compound; space group; case; functional; remark; result
Cr₄Ta₃Hf; No. 123; -; TPSS; -; density of states within about 0.2 eV of the Fermi level 1.353 states/eV per atom
Al₃Ni₄La; No. 166; -; OFR2; -; density of states within about 0.2 eV of the Fermi level 0.553 states/eV per atom
Y2FeAu; P4/mmm; -1.5% biaxial strain in the (001) plane; DFT-PBEsol; doubtful; "density of states within about 0.2 eV of the Fermi level 0.641 states/eV per atom; mean Fermi velocity 4.233 10⁵ m/s; largest spin moment on one atom 0.100 μB; energy relative to the unstrained cell -1.892 meV/atom; spin polarisation near the Fermi level -24.07 %"
Y3Pt; Cmcm; at 6 GPa; SG4; -; density of states within about 0.2 eV of the Fermi level 1.103 states/eV per atom